Calculated properties

[r²SCAN-D4//PBE0-D3(BJ)] the gas-phase reaction Zn(OMe)2 + H2O → Zn(OH)(OMe) + MeOH (remark: not checked against measurements; the saddle lies below the separated products; the reactants first form a complex; the barrier from the reactants' complex may be much higher): single-step enthalpy of the transition state relative to separated reactants at 298 K = -31.9 kJ mol⁻¹
[optB88-vdW//PBE0-D3(BJ)] gas-phase reaction Co(EtCp)2 → Co + [CH3][CH2][C]1[CH][CH][CH]([CH]2[CH][CH][CH][C]2[CH2][CH3])[CH]1 (remark: the same calculation in ωB97M-V missed its lab check on main-group barriers; the saddle lies below the separated products; a ground state's spin is unsure; a bond opens before this saddle, over an unknown barrier; the products need a change of spin): activation enthalpy at 298 K (one step) = 252.7 kJ mol⁻¹
[RPBE//PBE0-D3(BJ)] gas-phase reaction Al(CH2CHCH2)Cl2 → Al(CH2CHCH)Cl + HCl (remark: the same calculation in ωB97M-V missed its lab check on main-group barriers; the saddle lies below the separated products): activation enthalpy at 298 K (one step) = 206.4 kJ mol⁻¹
[ωB97M(2)//PBE0-D3(BJ)] gas-phase reaction GaEt3 + HF → GaEt2F + C2H6 (remark: not checked against measurements; the barrier from the reactants' complex may be much higher): single-step enthalpy of the transition state relative to separated reactants at 298 K = 13.7 kJ mol⁻¹
[r²SCAN-D4//ωB97X-D3(BJ)] gas-phase reaction SiCl(CH3)3 + Si(OH)3(Si(OH)3) → Si(CH3)3(Si(OH)3) + SiCl(OH)3, second reactant: a molecular model of an oxygen vacancy, which is an Si-Si bond; surface modeled: silica (remark: not checked against measurements; another of the model's groups binds in the highest saddle, which may lie too low): H(TS) − H(separated reactants) at 298 K on the singlet (S = 0) surface = 186.7 kJ mol⁻¹
[ωB97M-V//PBE0-D3(BJ)] the gas-phase reaction BH2(NHMe) → BH + MeNH2 (remark: not checked against measurements; the saddle lies below the separated products; the program warned about an electronic state): enthalpy of activation at 298 K (one step) = 444.1 kJ mol⁻¹, G_TS − G_reactants at 298 K and 1 bar, single step = 443 kJ mol⁻¹, G_TS − G_reactants at 500 K and 1 bar, single step = 443 kJ mol⁻¹, G_TS − G_reactants at 700 K and 1 bar, single step = 442 kJ mol⁻¹
[ωB97M-V//ωB97X-D3(BJ)] the gas-phase reaction RuO4 + SiF(OSiH3)3 → RuO3(OSi(OSiH3)3)F, second reactant: a molecular model of a fluoride; surface modeled: silica (remark: not checked against measurements; the saddle lies below the product; a lower saddle may exist): H(TS) − H(separated reactants) at 298 K on the singlet (S = 0) surface = 127.8 kJ mol⁻¹
[PBE0-D3(BJ)//ωB97X-D3(BJ)] gas-phase protolysis CoCp(CO)2 + CH3OH → Co(CH3O)(CO)2 + CpH (remark: the same calculation in ωB97M-V missed its lab check on activation energies; the saddle lies below the separated products): Δ‡H at 298 K (triplet PES, referenced to separated reactants) = 105.0 kJ mol⁻¹
[ωB97M-V//PBE0-D3(BJ)] the gas-phase reaction HfCp(NMe2)3 + HF → HfCpF(NMe2)2 + HNMe2 (remark: not checked against measurements; the reactants first form a complex; the barrier from the reactants' complex may be much higher): single-step enthalpy of the transition state relative to separated reactants at 298 K = -51.0 kJ mol⁻¹, Δ‡G (one step, 298 K, 1 bar, from separated reactants) = -2 kJ mol⁻¹, Δ‡G (one step, 500 K, 1 bar, from separated reactants) = 31 kJ mol⁻¹, Δ‡G (one step, 700 K, 1 bar, from separated reactants) = 64 kJ mol⁻¹
[r²SCAN-D4//ωB97X-D3(BJ)] SiH₂(CH₃)₂ + OH → SiH(CH₃)₂ + H₂O (abstraction, gas phase) (remark: the same calculation in ωB97M-V missed its lab check on activation energies): activation enthalpy ΔH‡ at 298 K for the doublet pathway from isolated reactants = -10.1 kJ mol⁻¹
[PBE0-D3(BJ)//ωB97X-D3(BJ)] gas-phase abstraction Ni(tmeda)Cl2 + OH → Ni(CH3N(CH3)CH2CHN(CH3)CH3)Cl2 + H2O, tmeda: tetramethylethylenediamine (remark: the same calculation in ωB97M-V missed its lab check on activation energies; spin-contaminated): activation enthalpy ΔH‡ at 298 K for the doublet pathway from isolated reactants = 15.3 kJ mol⁻¹
[PW6B95-D3(BJ)//ωB97X-D3(BJ)] the gas-phase abstraction AlCl3 + CH3 → AlCl2 + CH3Cl (remark: the same calculation in ωB97M-V missed its lab check on activation energies; the saddle lies below the separated products): activation enthalpy ΔH‡ at 298 K for the doublet pathway from isolated reactants = 106.9 kJ mol⁻¹